DFT results

Calculations on PtPd5Ge3 (Amm2, #38) ((001) biaxial strain, ε = +3%) with PBEsol yield an electronic DOS in a window of about ±0.2 eV centered on the Fermi energy of 0.239 states/eV per atom, an E_strained − E_unstrained of 12.11 meV per atom and an average in-plane stress (tensile positive) of 4.137 GPa.
With PBEsol, we obtain for a two-dimensional (2D) nanosheet of SnGeSb4Te8 (in-plane ε_xx = ε_yy = +2%) (remark: doubtful: the gap is so narrow that the bands may be inverted) a CBM effective mass of 0.10 mₑ.
Calculations on Cu6MoNb (P-6m2, #187) with PBEsol yield an electronic DOS in a window of about ±0.2 eV centered on the Fermi energy of 0.885 states/eV per atom.
Calculations on Sn3WO8 (Pmmm, #47) with r2SCAN yield a theoretical band gap of 0.0 eV.
With rSCAN, we obtain for Ti2CaBaO6 (Amm2, #38) a theoretical band gap of 2.6 eV.
Calculations on GaIn3Se3S (P3m1, #156) with LDA (remark: doubtful: the gap is so narrow that the bands may be inverted) yield a CBM effective mass of 0.06 mₑ.
With PBE+D3(BJ), we obtain for ReMo2WS8 (P3m1, #156) ((0001) biaxial strain, ε = +2.4%) an a-axis lattice constant of 3.224 angstrom, a c-axis lattice parameter of 23.78 angstrom, a density ρ of 6.349 g/cc, an average distance from each atom to its closest neighbor of 2.411 angstrom, a shortest Mo–neighbor distance in the first coordination shell of 2.416 angstrom and a distance from molybdenum to the furthest atom in its first coordination sphere of 2.416 angstrom.
Calculations on GaInSb2 (P3m1, #156) with PBEsol (remark: doubtful) yield an elastic stiffness c44 of 19.58 GPa, a ν (Hill average) of 0.277, a Vickers hardness H_V from an empirical formula of 3.631 GPa, a polycrystalline P-wave velocity of 3.720 km/s, a transverse wave speed c_T in a polycrystalline solid of 2.067 km/s and a Debye temperature from elastic constants of 216.9 K.
Calculations on Nb2O5 (I4/mmm) with r2SCAN yield a theoretical smallest valence-to-conduction band gap at the same k-point of 1.431 eV. When Nb2O5 (orthorhombic, Pbam) is measured, the band gap is 3.5 eV.
Calculations on TaScC2 (R-3m, #166) ((0001) biaxial strain, ε = -0.8%) with PBE yield a mean atomic volume of 12 Å³ per atom.
With PBEsol, we obtain for NiPdCo (P3m1, #156) a net spin moment of 0.9 μB/atom.
Calculations on Ga7P2As5 (R3m, #160) with GFN1-xTB (tight binding) yield a min. optical phonon freq. at Γ (imag. as negative) of 30.94 cm⁻¹.
Calculations on SnGe (P3m1, #156) ((0001) biaxial strain, ε = -2.4%) with GFN1-xTB (tight binding) yield an E_strained − E_unstrained of 9.490 meV per atom and an average in-plane stress (tensile positive) of -2.141 GPa.
Calculations on Ti4InAlC2 (P-6m2) (+1.5% biaxial strain in the (0001) plane) with PET-OMAD-S (machine-learned potential) yield an E_strained − E_unstrained of 5.970 meV per atom and an average in-plane stress (tensile positive) of 4.415 GPa.
Calculations on tungsten phosphide (P-6m2, #187) (under uniaxial strain of +1% in the [11-20] direction) with PBE yield an a-axis lattice constant of 3.249 angstrom, a c-axis lattice parameter of 3.205 angstrom, a density ρ of 12.10 g/cc, an average distance from each atom to its closest neighbor of 2.468 angstrom, a shortest W–neighbor distance in the first coordination shell of 2.468 angstrom and a distance from tungsten to the furthest atom in its first coordination sphere of 2.473 angstrom. As measured, unstrained WP (MnP-type, Pnma) has a density of 12.3 g/cm³.
Calculations on CuAu-ordered Ga2AsP (P-4m2) with PBE+D3(BJ) yield a theoretical smallest valence-to-conduction band gap at the same k-point of 1.062 eV. As measured, GaP0.5As0.5 (alloy, F-43m) has a smallest direct gap of 2.04 eV (polycrystal, 1e+17 carriers per cm³, 300 K, electroreflectance).
With PBE, we obtain for Pb3Ba (R-3m, #166) (+2.25% [0001]/[11-20] shear strain) an electronic DOS in a window of about ±0.4 eV centered on the Fermi energy of 0.538 states/eV per atom, an E_strained − E_unstrained of 0.926 meV per atom and a shear stress τ of 0.379 GPa.
Calculations on GeSiO4 (Cmmm, #65) (under uniaxial strain of +1.5% in the [100] direction) with PBEsol yield an E_strained − E_unstrained of 2.619 meV per atom and a uniaxial stress (+ tensile, − compressive) of 6.911 GPa.
With PBEsol, we obtain for LiBiMoO6 (Imma) a formation energy of -1.5 eV per atom.
Calculations on HfCl3 (P-31m) with LDA (remark: doubtful: it includes the strain energy of another functional's geometry) yield a formation energy of -1.9 eV per atom. In the lab, HfCl3 (phase not stated) shows a formation enthalpy of -2.11 eV/atom (298 K).
Calculations on B2 AlIr (-3% axial strain along [111] at fixed cross-section) with LDA yield an average distance from each atom to its closest neighbor of 2.502 angstrom, a shortest Ir–neighbor distance in the first coordination shell of 2.502 angstrom and a distance from iridium to the furthest atom in its first coordination sphere of 2.570 angstrom.
With PBEsol, we obtain for CaMg2AsBi (P3m1) a CBM effective mass of 0.08 mₑ.
With PBE, we obtain for wurtzite ZnSe (P63mc) a formation energy of -0.7 eV per atom. Measurements on ZnSe (F-43m) find a formation enthalpy of -163 kJ/mol (298 K).
Calculations on AlWZrC (P-3m1, #164) (P3m1 atomic arrangement with 17% mixed pairs) with SevenNet-l3i5 (machine-learned potential) yield a mean atomic volume of 15 Å³ per atom.